When a cinnabar mercury(II) telluride(10-10) slab (d_slab = 10.9 Å) is calculated with PET-OMat-S+D3(BJ) (machine-learned potential), the surface energy is 0.42 J/m².
As measured, Au (Fm-3m) has a mean surface energy of 1.35 J/m² (solid-vapor). When the (111) surface of Au (space group Fm-3m) (21.6 Å film) is calculated with CHGNet 0.3.0 (machine-learned potential), the surface energy is 0.36 J/m².
When a Ga2AlSb3(110) slab (space group C2221) (d_slab = 11.6 Å) is calculated with GGA-PBEsol, the surface energy is 0.82 J/m².
As measured, TiO2 (rutile, P42/mnm) has a mean surface energy of 2.2 J/m² (anhydrous surface). We ran rigid-ion Morse (force field) on a bronze-phase titanium(IV) oxide(001) slab (d_slab = 12.5 Å) and found that its surface energy is 0.66 J/m².
When a C11b TaNi2(110) slab (d_slab = 11.2 Å) is calculated with EAM (force field), the surface energy is 2.04 J/m².
When an α-dicobalt silicide(100) slab (d_slab = 4.8 Å) is calculated with r²SCAN (remark: doubtful: it includes the strain energy of another functional's geometry), the surface energy is 2.08 J/m².
We ran PBE+D3(BJ) on an ordered GaAs0.6Sb0.4(010) slab (space group Cm) (d_slab = 6.3 Å) (remark: doubtful: it includes the strain energy of another functional's geometry) and found that its surface energy is 0.76 J/m².
When a VNbS4(010) slab (space group Cmmm) (d_slab = 12.4 Å) is calculated with GGA-PBE (remark: doubtful: it includes the strain energy of another functional's geometry), the surface energy is 0.23 J/m².
When the (001) facet of iron monoboride (FeB) (space group Cmcm) (d_slab = 8.9 Å) is calculated with PET-OMat-S (machine-learned potential), the surface energy is 3.03 J/m².
We ran revTPSS on the (010) facet of yttrium orthotantalate (YTaO4) (space group P21/c) (d_slab = 7.4 Å) (remark: doubtful: it includes the strain energy of another functional's geometry) and found that its surface energy is 1.04 J/m².
When a Li3LaCSe(11-20) slab (space group P3m1) (d_slab = 4.0 Å) is calculated with AM05 (remark: doubtful: it includes the strain energy of another functional's geometry), the surface energy is 0.71 J/m².
When a MgCuO2(100) slab (space group Pmn21) (d_slab = 5.0 Å) is calculated with GGA-PBE (remark: doubtful: it includes the strain energy of another functional's geometry), the surface energy is 1.14 J/m².